Calculated properties

HfRb4Se4 [P42/nmc] / G0W0@r2SCAN (with r2SCAN's spin-orbit coupling added) / calculated spin-orbit-corrected G0W0 minimum direct gap 4.46 eV / calculated G0W0+SOC direct–fundamental gap difference 0.00 eV
Ag2CdS2SiTe2 [C2] / r2SCAN+rVV10 / crystallographic density Dx 5.42 g/cm^3 / energy relative to competing phases 93 meV per atom / cohesive energy Ec 3.31 eV per atom
OTlZr3 [Cmcm] / r2SCAN / volume 19 Å³/atom
AsMnO4 [P21/c] / r2SCAN+U / max. atomic moment 3.32 μ_B / magnetization 0.65 T / magnetic energy difference ΔE = E_other − EFM (lowest-energy other order) 3 meV per magnetic atom
CrMg2S8Y3 [R-3m] / HSE06 / calculated electronic band gap 2.3 eV
B4Ca [P4/mbm] / LDA / magnetic moment per atom 0.0 μ_B/atom
O16Sn7V (110) [Immm] / r2SCAN (remark: may be polar) / surface energy 1.4 J m-2
thortveitite-type As2Ca2O7 / r2SCAN+rVV10 / crystallographic density Dx 3.63 g/cm^3 / energy relative to competing phases 21 meV per atom / cohesive energy Ec 5.08 eV per atom
chalcopyrite CdGeP2 [I-42d] / HSE06+D3 / calculated electronic band gap 1.9 eV; vs measured: band gap = 1.8 eV
Ag2AlSr2 (111) [Fdd2] / r2SCAN / surface energy 0.7 J m-2
FeTe2 [Pa-3] / r2SCAN / heat of formation 0.0 eV per atom; vs measured: FeTe2 (Pnnm): formation enthalpy = -0.249 eV/atom (298 K)
Bi6O8Se [R-3] / the study of doping limits (r2SCAN, against HSE06's band edges) / p-type Fermi level limit above Ev 1.16 eV
FeIr2U [P4/mmm], neutral Fe vacancy, Fe-rich conditions / r2SCAN / defect formation energy 1.0 eV
AlGeTe3 [R-3] / HSE06 / calculated min. direct gap 1.85 eV / crystallographic density Dx 5.02 g/cm^3 / energy relative to competing phases 0 meV per atom
C3Sn2Zr5 (0001) [R-3m] / r2SCAN / surface energy 1.9 J m-2
α-AgSbS2 [C2/c], (31-2) surface / r2SCAN / surface energy 0.3 J m-2
CTi3V3 [Fd-3m] / r2SCAN / magnetic moment per atom 0.1 μ_B/atom
ThCo2Ni3 [Cmmm], (010) surface / r2SCAN / carbon adsorption energy calculated with the r²SCAN functional 1.583 eV / E_ads of CH3 (r2SCAN) -0.30 eV / r2SCAN adsorption energy of C relative to that of CH3 1.89 eV
Ba5Sn3 [I4/mcm] / r2SCAN / heat of formation -0.8 eV per atom
CaO4Pd2 [I41/a] / r2SCAN / volume 12 Å³/atom
Bi3In3Se8 [R-3m] / r2SCAN+rVV10 / bulk modulus K 52 GPa
AgGaHgS3 (010) [Cm] / r2SCAN / IP 6.0 eV
Al2Au7Zn [I4/mmm] / r2SCAN / bulk modulus K 127 GPa
GdAg2Au [Pmmn] / r2SCAN / max. atomic moment 7.10 μ_B / magnetization 0.00 T / magnitude of the spin polarisation of the Fermi-level density of states 0.00 % / magnetic energy difference ΔE = E_other − EFM (lowest-energy other order) -13 meV per magnetic atom